Calculated properties

Li6CoO4 (P42/nmc) by LDA+U => magnetization M 0.27 μ_B/atom
orthorhombic PrNiIn4 (Cmcm) by GGA-PBE => mean atomic volume 23.1 A^3/atom
monoclinic ordered InBr0.5I0.5 (Cm), +2% biaxial strain in the (001) plane, other dimensions held by LDA (remark: doubtful) => harmonic average of the effective mass of holes over crystal directions 0.223 m_e
cubic Ba2PbTiO6 (Fm-3m) by GGA-PBE => mean atomic volume 14.6 A^3/atom
orthorhombic TiNbRu4NiAl3 (Amm2) by PET-OMat-S (machine-learned potential) => Voigt–Reuss–Hill shear modulus 94.16 GPa, Hill Young's modulus EH 243.4 GPa, Poisson's ratio (Voigt–Reuss–Hill average) 0.292, longitudinal wave velocity of the polycrystalline aggregate 6.313 km s⁻¹, S-wave velocity of the polycrystalline material 3.420 km s⁻¹, Debye temperature (elastic) 470.1 K
tetragonal SnSi2 (I41/amd) by r²SCAN => a 4.967 Å, lattice constant c 9.692 Å, mass per unit volume 4.858 g cm⁻³, mean nearest-neighbor separation 2.529 Å, closest interatomic contact involving tin 2.766 Å
wurtzite ZnO by PBE0@PBE => theoretical min. direct gap 3.378 eV [measured: band gap = 3.44 eV (wurtzite, low temperature)]
orthorhombic TiSiO4 (Cmmm), +4.5% uniaxial strain along [001] by GGA-PBEsol (remark: doubtful) => average ε∞ 5.786
trigonal Ge2Y2Te5 (P-3m1) by SCAN => harmonic average of the effective mass of holes over crystal directions 0.449 m_e
tetragonal Y4Fe2CoIn16 (P4/mmm) by GGA-PBE => largest on-site spin moment 1.980 Bohr magnetons
CaCdGeP2 (P63mc), -2% uniaxial strain along [11-20] by SevenNet-l3i5 (machine-learned potential) => mean atomic volume 23.7 A^3/atom
InAg3O2 (Cmme) by r2SCAN+D3(BJ) => DOS within ~0.4 eV of EF 0.109 states/eV per atom